Calculated properties

DD-RSH-CAM run on HfZrO4 (space group P-1), interstitial N, an ordered alloy finished: shortest N–O bond length, q = +3 = 1.23 angstrom, shortest N–O bond length, q = +2 = 1.32 angstrom, shortest N–O bond length, q = +1 = 1.40 angstrom, shortest N–O bond length, q = -1 = 1.47 angstrom
DFT (r2SCAN) run on Pb2ZrTiO6 (space group R3m, #160), interstitial nitrogen atom (N_i) finished: shortest N–O bond length, q = +3 = 1.29 angstrom, shortest N–O bond length, q = 0 = 1.36 angstrom, shortest N–O bond length, q = -1 = 1.46 angstrom
hybrid DFT (HSE06) run on anatase TiO2 (space group I41/amd), N on O's site finished: shortest N–O bond length, q = +5 = 1.24 angstrom, nitrogen displacement from the lattice site in the +5 charge state = 1.20 angstrom, shortest N–O bond length, q = +4 = 1.33 angstrom, nitrogen displacement from the lattice site in the +4 charge state = 1.18 angstrom, shortest N–Ti bond length, q = -1 = 1.87 angstrom, nitrogen displacement from the lattice site in the -1 charge state = 0.01 angstrom
hybrid DFT (HSE06) run on MgO (space group Fm-3m, #225), substitutional nitrogen on the oxygen site (N_O) finished: shortest N–O bond length, q = +3 = 1.28 angstrom, nitrogen displacement from the lattice site in the +3 charge state = 1.06 angstrom, shortest N–Mg bond length, q = +1 = 2.20 angstrom, nitrogen displacement from the lattice site in the +1 charge state = 0.00 angstrom, shortest N–Mg bond length, q = 0 = 2.13 angstrom, nitrogen displacement from the lattice site in the 0 charge state = 0.00 angstrom
DFT (r2SCAN) run on alpha-quartz GeO2 (space group P3_121, #152), interstitial nitrogen atom (N_i) (remark: this charge state isn't settled) finished: shortest N–O bond length, q = +3 = 1.22 angstrom, shortest N–O bond length, q = +1 = 1.19 angstrom, shortest N–O bond length, q = 0 = 1.27 angstrom, shortest N–O bond length, q = -1 = 1.41 angstrom